Calculated properties

crystal; symmetry; system; method; remark; net moment [μB per atom]
Au2CoSn; Fm-3m; -; rev-vdW-DF2; "not the ground state; doubtful"; 0.4
α-O; -; started as C2/c; BEEF-vdW; -; 1.0